Crystal & Symmetry & Case & Functional & Result & lab value \\
\hline
Hg$_7$Cd$_8$MoSe$_8$S$_8$ & #1 & - & r²SCAN+rVV10 & volume per atom 26.9 A^3/atom & - \\
CrGeSbO6 & P-421m & - & DFT-HSE06 & net spin moment 0.00 μB/atom & - \\
Lu$_3$Si$_4$ (001) surface & #71 & - & DFT-r2SCAN & work function Φ 2.79 eV & - \\
2H-BaMnO$_3$ & #194 & ion: O, by: vacancy, directions: 1 & a search for hops corrected in HSE06 (with a learned potential, which alone relaxed some or all structures) & O vacancy migration barrier along the lowest-energy path (HSE06) 1.39 eV & - \\
Sc$_4$Co$_3$Cu & #123 & - & DFT-r2SCAN & average energy of a set of vacancies 1.50 eV & - \\
Sr$_6$Cu$_3$N$_5$ & #105 & - & DFT-r2SCAN & crystal density 4.79 g cm⁻³; energy above the convex hull of competing phases -14 meV/atom; atomization energy per atom 3.93 eV atom⁻¹ & - \\
ordered ZnTe$_{0.0625}$Se$_{0.9375}$ & #8 & - & r²SCANh & E$_f$ -0.88 eV atom⁻¹ & - \\
Sr7Bi3O2 & I4/mmm & - & r²SCAN+rVV10 & equilibrium crystal shape (ECS) elongation 1; flatness of the Wulff construction 1.137; dominant facet family's share of the equilibrium crystal shape (ECS) area 30 %; mean specific surface energy of the Wulff polyhedron 0.55 J/m²; ΔE$_f$ (5 nm particle) -1.590 eV atom⁻¹; Wulff shape sphericity Ψ 0.93 & - \\
K$_2$ZnGeTe$_4$ & #121 & - & DFT-HSE06 & calculated E$_{gap}$ 1.12 eV & - \\
ZrFe$_4$Al (111) surface & #216 & - & BEEF-vdW, on RPBE's structures & ΔE$_{ads}$ of H* (DFT, BEEF-vdW) -0.65 eV; ΔE$_{ads}$ of S* (DFT, BEEF-vdW) -2.49 eV; hydrogen adsorption energy minus sulfur adsorption energy with the BEEF-vdW functional 1.84 eV & - \\
ordered Mg$_{0.25}$Cd$_{0.75}$S & #215 & - & DFT-r2SCAN & E$_f$ -1.02 eV atom⁻¹ & - \\
rhombohedral Bi$_2$Te$_3$ & #166 & - & r²SCAN+U+rVV10 & E$_f$ -0.27 eV atom⁻¹ & formation enthalpy = -18.7 kcal/mol (rhombohedral, 298 K) \\
stannite Cu$_2$MgSnS$_4$ & - & - & an optimally tuned hybrid (PBE-based, with a spin-orbit correction) & excess of the minimum direct energy gap over E$_g$ as predicted by the optimally tuned hybrid 0.00 eV & - \\
Li$_{13}$Ni$_9$O$_{22}$ (10$\bar{1}$) surface & #2 & - & DFT-r2SCAN & surface formation energy 1.00 J/m² & - \\
Bi4RhGe5O18 & Pm & - & DFT-r2SCAN & volume per atom 14.9 A^3/atom & - \\
LaCuSn & P63/mmc & - & DFT-r2SCAN & rms group velocity of electrons at the Fermi energy 4.88 10⁵ m/s; a-axis plasma frequency 2.30 eV; unscreened plasma frequency along b 2.30 eV; ω$_p$,c 1.29 eV & - \\